DFT (r2SCAN) predicts that the Vac_Hf–Vac_O complex in monoclinic hafnium oxide in P2₁/c, #14 (oxygen site having 3 hafnium neighbours, mean distance 2.08 Å, excess of spin-up over spin-down worth 0 μB at charge -2 and 1 μB at charge -3, charge -3 relaxed to a metastable form) (remark: the host also self-traps holes; such values missed their lab check) has an emission width at 0 K (hole capture at charge -3) of 0.53 eV. harmonic transition-state theory on r2SCAN+rVV10//rev-vdW-DF2 gives the reaction RuOF4* → RuF4* + O* on Ru(0001) precovered with 11.8 H per nm² (1.02 nm² cell) (remark: the same calculation in rev-vdW-DF2 missed its lab check on clean surfaces' barriers; may be too fast, as any rise to the separated fragments isn't counted) a log10 of the forward rate constant in s⁻¹ (200 °C) of 10.0, a log10 of the forward rate constant in s⁻¹ (300 °C) of 10.6, a log10 of the forward rate constant in s⁻¹ (400 °C) of 11.0 and a log10 of the reaction probability per collision from the gas (300 °C, if the layer doesn't block it) of 0.0. rev-vdW-DF2 predicts that Si(CH₃)₂* dissociating to SiCH₃* + CH₃* on Al/Cu-terminated θ-CuAl₂ (101) (remark: this method missed its lab check) has an activation barrier from the adsorbed reactant of 1.00 eV. r2SCAN with HSE06 band edges + a polaron self-interaction correction gives the point defect Pb_Si in zircon-type hafnium silicate (growth conditions chosen to minimise the dopant's formation energy, chemical potentials of -1.45 eV (Pb) and -7.1 eV (Si) referenced to the elements) (remark: not converged with the cell's size; not checked against measurements) a formation energy with Fermi level at valence band top (charge +1) of 3.06 eV.